Calculated properties

compound; symmetry; case; theory; remark; result
bare tetragonal SrTiO3(001), SrO-ended; -; ordered monolayer of the phosphonic acid C10H6F17O3P (R-PO(OH)2 → RPO3H* + H*, R = 1H,1H,2H,2H-perfluorodecyl, H* on a surface anion), 3.3 molecules per nm², 1 per cell; BEEF-vdW on rev-vdW-DF2 geometries; "not checked against measurements; protons moved, so the layer isn't quite the equation's product; includes a rearrangement of the surface"; energy of reaction per attached molecule starting from the unfunctionalised substrate and the gas (negative if downhill) -3.84 eV
In-Ga-O in the amorphous phase (In:Ga at. ratio 1:1); -; "In atom (neighbours O at 2.13, 2.17, 2.25 and 2.34 Å; nearest metal Ga at 3.32 Å; 3.38 Å from the defect) with the most spin in its sphere at an O vacancy holding one H (charge 0; as H on metal; the missing O was bonded to 1 In and 2 Ga; nearest metals In at 2.1 Å, Ga at 2.1 Å, Ga at 2.2 Å, Ga at 3.1 Å and In at 3.4 Å)"; r²SCAN; "a learned potential made the glass; this form is never the stable one in HSE06"; "s contribution to the local spin moment in the PAW sphere 0.189 electrons; spin-up minus spin-down p occupancy of the atom's PAW sphere 0.086 electrons; d contribution to the atomic spin moment inside the PAW sphere 0.000 electrons"
the reaction Al(C2H5)3* → Al(C2H5)2* + C2H5* on Al/Co-terminated CoAl(110) precovered with 17.6 Co per nm²; -; 0.91 nm² cell; optB88-vdW//rev-vdW-DF2; "the same calculation in rev-vdW-DF2 missed its lab check on clean surfaces' barriers; an adsorbed state may be short-lived; it may split as it lands; the barrier may be far too high, as the path may not begin at the reactant's lowest pose; the barrier may be far too high, as the top wasn't joined to the reactant; the barrier may be too low, as DFT didn't follow the whole path; no saddle, as the path falls straight to the products"; forward barrier on the proposed reaction coordinate, measured from the adsorbed reactant 0.88 eV
4H-SiC; P63mc; Sc on Si's site next to a vacancy of C, 4H polytype, charge 0, spin 1/2, on the hexagonal site of C and the quasi-cubic site of Si, about Cs symmetry, nucleus: C with 4 Si at 1.87 to 1.90 Å, 4.9 Å from the atom with the most spin, mean of 2 alike; r2SCAN on HSE06 geometries; in a test radical the isotropic part was over 25% off the all-electron value; "¹³C isotropic hyperfine parameter a_iso 22.3 MHz; anisotropic ¹³C HFC A_aniso (A∥ = A_iso + 2A_aniso) 2.93 MHz"
amorphous InGaZnO_x (In/Ga/Zn molar ratio 1/4/1); -; "Ga atom (bonded to 5 O; 3.11 Å from the defect) at interstitial H (charge +1; as a hydroxyl; nearest metals Ga at 2.5 Å, Ga at 2.6 Å, Ga at 2.6 Å, Ga at 3.1 Å and Ga at 3.2 Å)"; r²SCAN; "not checked against measurements; a learned potential made the glass; without the cell's charged background, about 0.2 eV higher per unit of positive charge; with the core hole its sign may differ"; "Ga 1s binding energy shift in the initial-state approximation, relative to the Ga mean in the pristine film 0.06 eV; Ga 1s binding energy shift without final-state effects, relative to the same atom in the absence of the defect 0.14 eV"
Ga-Zn-O in the amorphous phase (Ga:Zn at. ratio 5:1); -; O atom (bonded to 3 Ga at 1.82 to 1.97 Å), defect-free, quenched sample 7; HSE06 on r2SCAN geometries; "such values missed their lab check; a learned potential made the glass"; ¹⁷O NMR quadrupolar coupling parameter C_Q 5.94 MHz
product-side complex on the gas-phase ligand-exchange pathway from SiCl2(CH2CH3)2 + Zn(C2H5)2 to SiCl(CH2CH3)3 + Zn(C2H5)Cl; -; singlet; ωB97M-V//ωB97X-D3(BJ); not checked against measurements; enthalpy minus the summed enthalpies of the isolated reactants, all at 298 K -97.7 kJ mol⁻¹
Ge(100)-(2×1):H with one H on each dimer atom; -; "etch step (*Ge)2GeI2 + I(g) → (*Ge)GeI3 + *Ge• (I• breaking the Ge-Ge back bond; once the site has reacted with 1 HI), 1.28 nm² cell"; HSE06-D3(BJ)//r2SCAN+rVV10 with a ωB97M-V cluster correction; "r2SCAN+rVV10 missed its lab check on barriers; a structure isn't fully relaxed; its electronic state is in doubt; semilocal DFT tends to lower or remove radicals' barriers; the saddle may be that of another motion; without the halogen atom's spin-orbit coupling"; apparent activation barrier relative to the separated reactants -0.46 eV
TiSi2; Cmcm, No. 63; palladium diffusion via vacancies, on Ti's site, paired with a vacancy of Ti, axes a < c < b; optB86b-vdW on r2SCAN geometries; not checked against measurements; vacancy–solute binding energy, positive for attraction 0.21 eV
surface reaction HfF4_ads → HfF3_ads + F_ads on HfN(100), Hf/N termination; -; -; RPBE//rev-vdW-DF2; this method puts whole depositions too far uphill; reaction energy for separately adsorbed reactants and products 0.20 eV
a-Al2O3 between two TaN(001) contacts (4.8 extra O/nm²); -; "O atom (bonded to 1 Si at 1.69 Å, 1 Al at 1.84 Å and 1 Ta at 2.23 Å; bonded to the added Si; 2.1 Å into the amorphous Al2O3 from the electrode's outer plane) at Si on Al's site (2.9 Å into the amorphous Al2O3 from the electrode's outer plane) in a stack"; PBEsol ΔSCF on r2SCAN geometries; "atoms' shifts narrowly missed their lab check; one small model of the interface; the stack has a lower, rebuilt form; the oxide's binding energies are probably too high"; Fermi-level-referenced O 1s binding energy (calibrated with one measured line) 532.65 eV
fluorinated β-Ga2O3(010), with 2.9 terminal F and 8.7 bridging F per nm²; -; etch step *GaF3 + HCl(g) → *GaF3-Cl + H (on 1 O), where Cl is shared with Ga (HCl splitting its H-Cl bond), 1.37 nm² cell; r2SCAN+rVV10; "not checked against measurements; other bonds change too; the product isn't quite the equation's; the surface is metastable, as it has a lower form"; reverse barrier 1.72 eV
amorphous InGaZnO_x (In/Ga/Zn molar ratio 1/1/2); -; "O atom (bonded to 1 Ga and 2 Zn; 2.35 Å from the defect) at an O vacancy holding two H (charge +2; as one H on metal and a hydroxyl; the missing O was bonded to 1 Ga and 2 Zn; nearest metals Ga at 1.9 Å, Zn at 2.0 Å, Zn at 2.5 Å, Ga at 3.3 Å and Zn at 3.4 Å)"; r²SCAN; "such values missed their lab check; a learned potential made the glass"; "¹⁷O NMR quadrupolar coupling parameter C_Q 4.44 MHz; quadrupolar asymmetry parameter ηQ 0.33"
dimerized Si0.5Ge0.5(100)-(2×1) with all dimer atoms singly capped by hydrogen; -; etch step Cl2(g) → Cl (on a further Ge) + Cl (on a further Si), with the surface's Ge-Si parted (the first reaction of Cl2 near the Si-Ge dimer bond of (*GeH)(*Si)2SiH), at a site with one Si that starts bonded to H at 1.49, Si at 2.35, Si at 2.36 and Ge at 2.46 Å, 1.22 nm² cell; transition-state theory on HSE06-D3(BJ)//r2SCAN+rVV10; "r2SCAN+rVV10 missed its lab check on barriers; a lower path may exist; another bond may react more easily; one random arrangement of the alloy"; "decadic logarithm of the barrier-crossing frequency per vacant site in s⁻¹ from the gas at 1 Torr and 25 °C -3.1; decadic logarithm of the barrier-crossing frequency per vacant site in s⁻¹ from the gas at 1 Torr and 250 °C -0.8; decadic logarithm of the barrier-crossing frequency per vacant site in s⁻¹ from the gas at 1 Torr and 600 °C 0.6; log base 10 of the per-second reaction rate constant of the adsorbed species at 25 °C 2.9; log base 10 of the per-second reaction rate constant of the adsorbed species at 250 °C 6.7; log base 10 of the per-second reaction rate constant of the adsorbed species at 600 °C 8.7"
HfO2; Pca21; Sr on Hf's site next to Sr on Hf's site, in its lowest form at each charge; r²SCAN; not checked against measurements; "relaxation volume at charge -2, Fermi level at the top of the valence band 29.8 Å³; Ω_rel for q = -2 with EF at the conduction-band minimum 26.2 Å³; ∂E^f/∂ε_biax, (001) plane, tensile ε > 0, q = -2, EF = VBM -505 meV/%; strain derivative of the defect formation energy under uniaxial tension along [100], charge state -2, Fermi level at the VBM -74 meV/%"
clean, distorted cubic TaN(100) surface; -; Si atom (bonded to 3 H and Si) of intact adsorbed Si2H6, coverage 0.65 per nm²; PBEsol ΔSCF on r2SCAN+rVV10 geometries; "not checked against measurements; the thin slab distorts; the surface is metastable, as it has a lower form; the slab is probably too thin, so it may be 0.4 eV off; at best metastable, as a reacted form is lower"; EB(Si 2p3/2) + Φ(adsorbate-free surface) − EB(Si 2p3/2, Si bonded to 3 H and Si in Si2H6 gas) -2.52 eV
Zn_6 cluster on α-cristobalite SiO2(101) with 4.9 single silanols per nm²; -; unreacted with the surface; r2SCAN+rVV10; "this method missed its lab check; the flat form isn't level"; energy of the heaped or upright form relative to the flat-lying form -0.27 eV
Ta/Au(111) (single adatom); -; -; PBEsol; "the same calculation in r2SCAN+rVV10 missed its lab check on barriers; the adatom is metastable, as it's lower once it enters or rearranges the surface"; "surface migration energy by the hopping mechanism, easiest direction 0.097 eV; activation barrier for atomic exchange between the adatom and the surface layer 0.278 eV"
gaseous AlCl2(PH3); -; name: dichloro(phosphine)aluminium; G0W0@ωB97X-D3(BJ)//ωB97X-D3(BJ); not checked against measurements; "vertical ionization energy from occupied level 7 (counted from the HOMO, degenerate levels as one) 14.6 eV; vertical ionization energy from occupied level 8 (counted from the HOMO, degenerate levels as one) 15.0 eV; vertical ionization energy from occupied level 9 (counted from the HOMO, degenerate levels as one) 15.6 eV; vertical ionization energy from occupied level 10 (counted from the HOMO, degenerate levels as one) 22.7 eV; vertical ionization energy from occupied level 11 (counted from the HOMO, degenerate levels as one) 24.3 eV"
CH3OH* → CH3O* + H* on Mo(110) already carrying 5.3 × 10¹⁴ Cl adatoms/cm²; -; 1.12 nm² cell; harmonic transition-state theory on rev-vdW-DF2; "this method missed its lab check on clean surfaces' barriers; the layer rearranges into a higher form than its reference, and a lower one may exist; any barrier to entering the layer is left out"; decadic logarithm of the reactive sticking coefficient at 300 °C in the absence of blocking by the layer -1.1
SiH3Cl adsorbate on the Si-terminated (011) surface of IrSi (axis setting b < a < c) precovered with 8.9 Cl atoms per nm²; -; 1.57 nm² cell; optB88-vdW//rev-vdW-DF2; "the same calculation in rev-vdW-DF2 missed its lab check on clean surfaces; an adsorbed state may be short-lived"; change in adsorption energy relative to the clean surface (positive = weaker binding) 0.09 eV
breaking of the Si-N bond in a cluster model of SiCN, Si(CH3)3-NHSiH3, on reaction with H2PO4⁻ in the aqueous phase; -; 3 further explicit waters, etchant at 1 mol/L, direct path with no adduct; B3LYP-D4/C-PCM; "this method missed its lab check; ωB97M-V's Si-N barriers are far below those from measured etch rates"; G(top) − G(bottom) at 25 °C for the two points that set the ωB97M-V barrier 83.9 kJ mol⁻¹
loss of one O atom from adsorbed HCHO to the Rh(111) surface, leaving CH2* and O*, at a PF3 precoverage of 3.0 per nm²; -; 1.01 nm² cell; harmonic transition-state theory on r2SCAN+rVV10//rev-vdW-DF2; "the same calculation in rev-vdW-DF2 missed its lab check on clean surfaces' barriers; any barrier to entering the layer is left out; the slab's lower magnetic state isn't used"; decadic logarithm of the reactive sticking coefficient at 300 °C in the absence of blocking by the layer -1.5
TiN; Fm-3m; interstitial Be; RPBE on r2SCAN geometries; not checked against measurements; Be defect formation energy (reference: elemental bulk Be) 3.65 eV